## largely disordered PtZr on top of ZrO$_{2}$
r2SCAN with HSE06 band edges results
remark: a learned potential made the glass; doubtful
barrier height Φ$_{Bp}$: 4.063 eV

## amorphous B0.7La0.3O1.5 on 4H-SiC
r2SCAN with hybrid band edges results
remark: a learned potential made the glass
valence band lineup (4H-SiC measured from B$_{0.7}$La$_{0.3}$O$_{1.5}$): 2.263 eV

## crystalline NbZrC$_{2}$ on top of HfSiO$_{4}$, with 2 O/nm² at the interface
r2SCAN with HSE06 band edges results
remark: a learned potential made the glass; doubtful
barrier height Φ$_{Bp}$: 3.085 eV

## crystalline Ti3HfC4 on amorphous ZrO2
r2SCAN with HSE06 band edges results
remark: a learned potential made the glass; doubtful
barrier height Φ$_{Bp}$: 3.301 eV

## Ga$_{0.9}$Y$_{0.1}$O$_{1.5}$/4H-SiC interface
r2SCAN with hybrid band edges results
remark: a learned potential made the glass
valence band lineup (4H-SiC measured from Ga$_{0.9}$Y$_{0.1}$O$_{1.5}$): 2.473 eV

## crystalline NbZr on top of Al$_{2}$O$_{3}$, with 7 O/nm² at the interface
r2SCAN with HSE06 band edges results
remark: a learned potential made the glass; doubtful
barrier height Φ$_{Bp}$: 5.127 eV

## Bi$_{3}$Ba on top of HfO$_{2}$
r2SCAN with HSE06 band edges results
remark: a learned potential made the glass; doubtful
barrier height Φ$_{Bp}$: 4.329 eV

## crystalline TaYN$_{2}$ on top of ZrO$_{2}$, with 2 O/nm² at the interface
r2SCAN with HSE06 band edges results
remark: a learned potential made the glass; doubtful
barrier height Φ$_{Bp}$: 4.251 eV